Within DFT-r2SCAN, interstitial H near the pseudomorphic In0.5Ga0.5As/InP(001) interface (7.0 Å into InP from interface 1, bonded to 1 P in charge state +1 and to 1 In in charge state -1) (remark: one site in one model; shallow levels aren't counted; its depth differs with its charge) is found to have a thermodynamically stable charge state for all Fermi levels in the In0.5Ga0.5As gap of 1 e.
an As vacancy with added H near the interface of Al2O3 on cation-terminated In0.5Ga0.5As(001) (2.0 Å into the In0.5Ga0.5As from interface 1, the upper cation-terminated (001) face of In0.5Ga0.5As against Al2O3) was studied in TASK (remark: one site in one model; shallow levels aren't counted; includes a wider rearrangement of the stack), where its thermodynamically stable charge state for all Fermi levels in the In0.5Ga0.5As gap equals 0.00 e.